compound & case & functional & remark & enthalpy at 298 K with respect to the infinitely separated reactants [kJ/mol] \\
\hline
the reactant complex of the gas-phase reaction MoH2Cp2 + Si(OH)4 → MoH2(OSi(OH)3)Cp + CpH & singlet; second reactant: a molecular model of a silanol, in a model with no Si-H; surface modeled: silica & PBE0-D3(BJ)//ωB97X-D3(BJ) & not checked against measurements & -40.6 \\
gas-phase ligand-exchange intermediate (reactants WCl$_6$ + AlI$_3$, products WCl$_5$I + AlClI$_2$) & singlet state, off-pathway, with both old and new bonds present & r2SCAN-D4//ωB97X-D3(BJ) & not checked against measurements & 35.6 \\